{"formula": "YLaBC2", "sg": "I4mm, no. 107", "case": "neutral V_La defect, 25-atom cell", "xc": "r2SCAN", "density of states within about 0.4 eV of the Fermi energy [states/eV per atom]": 0.229}
{"formula": "AlNbTi", "sg": "P63/mmc, no. 194", "xc": "MACE-MPA-0 (machine-learned potential)", "elastic stiffness constant C44 [GPa]": 60.95, "Poisson's ratio (Voigt–Reuss–Hill average)": 0.304, "isotropic aggregate VP [km/s]": 6.887, "S-wave velocity of the polycrystalline material [km/s]": 3.656, "Debye temperature ΘD from the average sound velocity [K]": 474.9}
{"formula": "HgCd2SeTe2", "sg": "Cm, no. 8", "case": "N_Se defect, 1 in 6", "xc": "HSE06", "calculated widest gap in the density of states around EF [eV]": 0.688, "calculated occupied-unoccupied gap [eV]": 0.000}
{"formula": "SnCa2S4", "sg": "Pbam, no. 55", "case": "neutral V_Sn defect, 28-atom cell", "xc": "HISS", "calculated occupied-unoccupied gap [eV]": 0.372, "total spin moment per cell [Bohr magnetons]": 4, "highest spin moment of any atom [Bohr magnetons]": 0.713}
{"formula": "Pt3NiO8", "sg": "P-3m1, no. 164", "xc": "BEEF-vdW", "remark": "doubtful: it relaxed to a cell whose proportions differ from the given one's by over 8%", "direction-averaged hole mass mh (harmonic mean) [m_e]": 2.912, "highest Γ-point phonon frequency of the simulation cell [1/cm]": 574.6, "ΔH_mix relative to NiO2 (P-3m1) and PtO2 (P-3m1) [meV/atom]": 11.60}
{"formula": "Pd4GeSe8", "sg": "R-3m, no. 166", "case": "neutral H_i defect, 26-atom cell", "xc": "mTASK", "density of states within about 0.4 eV of the Fermi energy [states/eV per atom]": 0.397}
{"formula": "CsCl-type AlRu", "xc": "HSE06", "density of states within about 0.4 eV of the Fermi energy [states/eV per atom]": 0.589}
{"formula": "tetragonal Mo5Si3", "case": "Mo-site vanadium (6-fold site), 5% V", "xc": "OFR2", "density of states within about 0.4 eV of the Fermi energy [states/eV per atom]": 0.650}